First-principles data

cadmium beryllium oxide Cd3BeO4 (Pmn2_1, No. 31)
functional: r²SCAN
rms displacement of Cd along the a axis at 298 K: 0.104 Å
u_rms(Cd) along b at 298 K: 0.101 Å
√⟨u_c²⟩ of Cd at 298 K: 0.110 Å
rms displacement of Be along the a axis at 298 K: 0.090 Å
u_rms(Be) along b at 298 K: 0.088 Å
√⟨u_c²⟩ of Be at 298 K: 0.090 Å

Sc2Te3 (P-31c)
functional: r²SCAN+rVV10
√⟨u_c²⟩ of Sc at 298 K: 0.098 Å
rms thermal displacement of Sc atoms normal to the c axis at 298 K: 0.101 Å
√⟨u_c²⟩ of Te at 298 K: 0.099 Å
rms thermal displacement of Te atoms normal to the c axis at 298 K: 0.097 Å

Ga2CrSbO8 (Cmmm)
functional: r²SCAN+U
rms displacement of Ga along the a axis at 298 K: 0.069 Å
u_rms(Ga) along b at 298 K: 0.065 Å
√⟨u_c²⟩ of Ga at 298 K: 0.054 Å
rms displacement of Cr along the a axis at 298 K: 0.060 Å
u_rms(Cr) along b at 298 K: 0.059 Å
√⟨u_c²⟩ of Cr at 298 K: 0.056 Å

magnesium mercury telluride Mg2HgTe3 (Cc, No. 9)
functional: r²SCAN+rVV10
rms displacement of Te along the a axis at 298 K: 0.139 Å
u_rms(Te) along b at 298 K: 0.138 Å
√⟨u_c²⟩ of Te at 298 K: 0.145 Å

BaZnO2 (Pnma)
functional: r²SCAN
rms displacement of O along the a axis at 298 K: 0.098 Å
u_rms(O) along b at 298 K: 0.094 Å
√⟨u_c²⟩ of O at 298 K: 0.097 Å

rhodium fluoride RhF3 (R-3c, No. 167)
functional: r²SCAN
√⟨u_c²⟩ of Rh at 298 K: 0.062 Å
rms thermal displacement of Rh atoms normal to the c axis at 298 K: 0.066 Å
√⟨u_c²⟩ of F at 298 K: 0.100 Å
rms thermal displacement of F atoms normal to the c axis at 298 K: 0.090 Å

KNaSmNbO5 (P4/nmm, No. 129)
functional: r²SCAN
√⟨u_c²⟩ of K at 298 K: 0.221 Å
rms thermal displacement of K atoms normal to the c axis at 298 K: 0.124 Å
√⟨u_c²⟩ of Na at 298 K: 0.093 Å
rms thermal displacement of Na atoms normal to the c axis at 298 K: 0.092 Å
√⟨u_c²⟩ of Sm at 298 K: 0.085 Å
rms thermal displacement of Sm atoms normal to the c axis at 298 K: 0.070 Å

CsLi2BS3 (Pnma)
functional: r²SCAN
rms displacement of B along the a axis at 298 K: 0.130 Å
u_rms(B) along b at 298 K: 0.128 Å
√⟨u_c²⟩ of B at 298 K: 0.117 Å
rms displacement of S along the a axis at 298 K: 0.165 Å
u_rms(S) along b at 298 K: 0.128 Å
√⟨u_c²⟩ of S at 298 K: 0.152 Å

sodium osmium hydride Na3OsH7 (P4_2/mnm, No. 136)
functional: r²SCAN
√⟨u_c²⟩ of Na at 298 K: 0.168 Å
rms thermal displacement of Na atoms normal to the c axis at 298 K: 0.147 Å
√⟨u_c²⟩ of Os at 298 K: 0.100 Å
rms thermal displacement of Os atoms normal to the c axis at 298 K: 0.095 Å
√⟨u_c²⟩ of H at 298 K: 0.197 Å
rms thermal displacement of H atoms normal to the c axis at 298 K: 0.189 Å

AgMn2GeTe4 (I-42m, No. 121)
functional: r²SCAN+rVV10
√⟨u_c²⟩ of Te at 298 K: 0.155 Å
rms thermal displacement of Te atoms normal to the c axis at 298 K: 0.144 Å

CrSbSe3 (Pnma, No. 62)
functional: r²SCAN+rVV10
rms displacement of Cr along the a axis at 298 K: 0.094 Å
u_rms(Cr) along b at 298 K: 0.080 Å
√⟨u_c²⟩ of Cr at 298 K: 0.093 Å
rms displacement of Sb along the a axis at 298 K: 0.122 Å
u_rms(Sb) along b at 298 K: 0.101 Å
√⟨u_c²⟩ of Sb at 298 K: 0.153 Å

wurtzite-derived MgGeN2
functional: r²SCAN
rms displacement of Mg along the a axis at 298 K: 0.070 Å
u_rms(Mg) along b at 298 K: 0.067 Å
√⟨u_c²⟩ of Mg at 298 K: 0.074 Å
rms displacement of Ge along the a axis at 298 K: 0.054 Å
u_rms(Ge) along b at 298 K: 0.055 Å
√⟨u_c²⟩ of Ge at 298 K: 0.055 Å

calcium copper zinc phosphide Ca3Cu2Zn2P4 (P-3m1, No. 164)
functional: r²SCAN
√⟨u_c²⟩ of P at 298 K: 0.091 Å
rms thermal displacement of P atoms normal to the c axis at 298 K: 0.075 Å

Bi4Ti3O12 (Pc)
functional: r²SCAN
rms displacement of O along the a axis at 298 K: 0.099 Å
u_rms(O) along b at 298 K: 0.093 Å
√⟨u_c²⟩ of O at 298 K: 0.094 Å

sodium lanthanum titanium oxide NaLaTiO4 (P4/nmm, No. 129)
functional: r²SCAN
√⟨u_c²⟩ of O at 298 K: 0.101 Å
rms thermal displacement of O atoms normal to the c axis at 298 K: 0.104 Å

MgZn2TeO6 (C2/c)
functional: r²SCAN
rms displacement of Te along the a axis at 298 K: 0.062 Å
u_rms(Te) along b at 298 K: 0.056 Å
√⟨u_c²⟩ of Te at 298 K: 0.054 Å
rms displacement of O along the a axis at 298 K: 0.085 Å
u_rms(O) along b at 298 K: 0.078 Å
√⟨u_c²⟩ of O at 298 K: 0.075 Å

aluminum tantalum oxide AlTa2O6 (P4_2/mnm, No. 136)
functional: r²SCAN
√⟨u_c²⟩ of Al at 298 K: 0.057 Å
rms thermal displacement of Al atoms normal to the c axis at 298 K: 0.060 Å
√⟨u_c²⟩ of Ta at 298 K: 0.051 Å
rms thermal displacement of Ta atoms normal to the c axis at 298 K: 0.055 Å
√⟨u_c²⟩ of O at 298 K: 0.065 Å
rms thermal displacement of O atoms normal to the c axis at 298 K: 0.069 Å

calcium gallium iridium oxide CaGaIrO6 (P-31c, No. 163)
functional: r²SCAN
√⟨u_c²⟩ of O at 298 K: 0.097 Å
rms thermal displacement of O atoms normal to the c axis at 298 K: 0.092 Å

rubidium lanthanum tungsten oxide RbLaW2O8 (C2/m, No. 12)
functional: r²SCAN
rms displacement of W along the a axis at 298 K: 0.073 Å
u_rms(W) along b at 298 K: 0.070 Å
√⟨u_c²⟩ of W at 298 K: 0.071 Å
rms displacement of O along the a axis at 298 K: 0.100 Å
u_rms(O) along b at 298 K: 0.097 Å
√⟨u_c²⟩ of O at 298 K: 0.096 Å

lanthanum magnesium palladium oxide La2MgPdO6 (R-3, No. 148)
functional: r²SCAN
√⟨u_c²⟩ of La at 298 K: 0.084 Å
rms thermal displacement of La atoms normal to the c axis at 298 K: 0.078 Å
√⟨u_c²⟩ of Mg at 298 K: 0.072 Å
rms thermal displacement of Mg atoms normal to the c axis at 298 K: 0.071 Å
√⟨u_c²⟩ of Pd at 298 K: 0.059 Å
rms thermal displacement of Pd atoms normal to the c axis at 298 K: 0.055 Å

Co-Ga-Al compound Co6GaAl5 (Cmmm, No. 65)
functional: r²SCAN
rms displacement of Al along the a axis at 298 K: 0.062 Å
u_rms(Al) along b at 298 K: 0.062 Å
√⟨u_c²⟩ of Al at 298 K: 0.061 Å

Sr2CuCl6 (P21/c)
functional: r²SCAN+rVV10
rms displacement of Cl along the a axis at 298 K: 0.137 Å
u_rms(Cl) along b at 298 K: 0.135 Å
√⟨u_c²⟩ of Cl at 298 K: 0.125 Å

CuZn2F8 (C2/m)
functional: r²SCAN
rms displacement of Cu along the a axis at 298 K: 0.087 Å
u_rms(Cu) along b at 298 K: 0.072 Å
√⟨u_c²⟩ of Cu at 298 K: 0.097 Å
rms displacement of Zn along the a axis at 298 K: 0.093 Å
u_rms(Zn) along b at 298 K: 0.082 Å
√⟨u_c²⟩ of Zn at 298 K: 0.126 Å

SrRh2(SeO3)4 (P2/m, No. 10)
functional: r²SCAN
rms displacement of Sr along the a axis at 298 K: 0.086 Å
u_rms(Sr) along b at 298 K: 0.100 Å
√⟨u_c²⟩ of Sr at 298 K: 0.088 Å
rms displacement of Rh along the a axis at 298 K: 0.071 Å
u_rms(Rh) along b at 298 K: 0.061 Å
√⟨u_c²⟩ of Rh at 298 K: 0.073 Å